Computed values

H4 Na2 Pt1 [I4/mmm], +2% equibiaxial strain in (001), other strain components zero; DFT (PBE); calculated band gap 2.2 eV
WHfN2 [P-6m2], on the lattice of WMoN2; DFT (PBEsol); calculated band gap 0.0 eV